Formula  Symmetry  Method  Highest polar longitudinal frequency [cm-1]
Sr4Fe2WMoO12  P-1, No. 2  r2SCAN+U and PBEsol+U  752
Ca3Te2S  P-3m1, No. 164  r2SCAN and r2SCAN+rVV10  287
TlSmS2  R-3m, No. 166  r2SCAN and r2SCAN+rVV10  284
thorium triselenide (ThSe3)  P21/m, No. 11  r2SCAN and r2SCAN+rVV10  287
Cs2EuNb6Br18  R-3, No. 148  PBEsol+U  267
BaY2Se4  Pnma  r2SCAN and r2SCAN+rVV10  247
orthorhombic Ca3Mn2O7  Cmc21, No. 36  r2SCAN+U and PBEsol+U  782
Ba2NiTe4O10Cl2  P-1, No. 2  r2SCAN+U and HSE06  774